According to r2SCAN+rVV10, a (10-14) slab of InSbSe2 in R-3m, rhombohedral has a specific surface energy of 0.35 J m⁻². According to the RPA on the spins' coupling (on r2SCAN+U's orbitals), MnO6Ti2Zn in R3, rhombohedral (remark: too small to rank the orders) has a RPA energy difference ΔE = E(AFM) − E(FM) of -3 meV per magnetic atom. At the r2SCAN level, AlHoNi in P-62m, hexagonal shows an atomic volume of 17.6 Å³ per atom. According to r2SCAN, the (10-12) surface of Zr5Sn3 in P63/mcm has a vacuum work function of 4.04 eV. According to r2SCAN, a (11-26) slab of LN-type zinc metastannate (remark: may be polar) has a specific surface energy of 1.64 J m⁻². At the r2SCAN level, AlGa2Mn3 in Cmmm, orthorhombic shows a bulk elastic modulus of 100 GPa. At the r2SCAN level, AlCuFe in P4/nmm, tetragonal shows a formation energy of -0.20 eV per atom. According to r2SCAN, OsY3 in Pnma, orthorhombic has a modulus of rigidity (G) of 31 GPa and a modulus of elasticity in tension of 80 GPa. According to HSE06, Cu5Li2O14Si4 in P-1, triclinic has a maximum local moment m_max of 0.77 Bohr magnetons, a saturation magnetic polarisation J_s of 0.00 T and an energy of the lowest non-ferromagnetic order relative to the ferromagnetic state of -4 meV per magnetic atom. At the r2SCAN+DMFT at 600 K with a fixed double counting, paramagnetic level, VFeCoGa in F-43m shows an energy gap from paramagnetic DMFT of 0.0 eV, an instantaneous on-site magnetic moment m_inst (DMFT) of 1.792 Bohr magnetons and a long-time μ_loc (DMFT) of 0.62 Bohr magnetons. At the r2SCAN level, a (100) slab of CaNi4P3 in Pnma, orthorhombic (ISPIN = 1) shows a vacuum work function of 4.57 eV. At the r2SCAN level, tin dioxide in I-42d, tetragonal shows a computed VBM–CBM gap of 2.96 eV. In experiments on SnO2 (phase not stated), the band gap is 3.6 eV (bulk, approximate). At the r2SCAN+rVV10 level, cesium magnesium chloride in P6_3/mmc, hexagonal shows a formation energy of -2.35 eV per atom. At the r2SCAN level, Al2Na2S3Te in Fmm2, orthorhombic shows a calculated density of 2.90 g/cc, an E_hull (compound itself excluded from the hull) of 69 meV atom⁻¹ and a cohesive energy (E_coh) of 3.76 eV per atom. At the r2SCAN level, Pd3Si in Pm-3m, cubic shows an atomic volume of 14.2 Å³ per atom. At the r2SCAN level, the (107) surface of Fe2Co3 in I4/mmm shows a vacuum work function of 4.61 eV. At the r2SCAN level, a (102) slab of Al2Co3Fe in P4/mmm, tetragonal shows a vacuum work function of 4.42 eV. At the r2SCAN level, CaGeNNi in P4/nmm, tetragonal shows a modulus of rigidity (G) of 55 GPa and a modulus of elasticity in tension of 142 GPa. According to r2SCAN, Al2MnSi in P6_3/mmc, hexagonal has a maximum local moment m_max of 0.81 Bohr magnetons, a saturation magnetic polarisation J_s of 0.00 T, an abs((N_↑ − N_↓)/(N_↑ + N_↓)) at E_F of 0.00 % and an energy of the lowest non-ferromagnetic order relative to the ferromagnetic state of -12 meV per magnetic atom. According to r2SCAN, a (20-1) slab of AsGe2P3Zn2 in C2, monoclinic has a specific surface energy of 0.90 J m⁻². At the r2SCAN level, a (101) slab of CoGeMn2 in I-4m2, tetragonal shows a specific surface energy of 1.80 J m⁻². At the r2SCAN level, In3ZnZr2 in Cmmm, orthorhombic shows a magnetic moment of 0.00 μB/atom. According to r2SCAN+U, Ba2Co4La2O11 in Pmmm, orthorhombic has a bulk elastic modulus of 139 GPa. At the HSE06 level, monazite-type calcium selenate in P2_1/c, monoclinic shows a computed direct gap E_g^dir of 5.85 eV. At the r2SCAN level, a (11-20) slab of Nb3S4 in P6_3/m, hexagonal shows a specific surface energy of 0.92 J m⁻². According to r2SCAN+rVV10, a (0001) slab of As2Ge3Te6 in R-3m, rhombohedral has a specific surface energy of 0.17 J m⁻². At the r2SCAN level, Cl3LiPb in R3c, rhombohedral shows a bulk elastic modulus of 21 GPa. At the PBEsol level, CPV3 in Cmcm, orthorhombic shows a bulk elastic modulus of 245 GPa. According to r2SCAN, ScCuAl in Amm2 has a modulus of rigidity (G) of 67 GPa and a modulus of elasticity in tension of 167 GPa. According to r2SCAN, CNb2Si in P6_3/mmc, hexagonal has a bulk elastic modulus of 217 GPa. At the r2SCAN level, Fe2Ir in Cmcm shows a calculated density of 12.90 g/cc, an E_hull (compound itself excluded from the hull) of 20 meV atom⁻¹, a cohesive energy (E_coh) of 5.64 eV per atom and a density of states at the Fermi energy of 0.41 per eV per atom. According to r2SCAN, a (10-10) slab of ZrNiAl-type RuScSi has a specific surface energy of 2.32 J m⁻².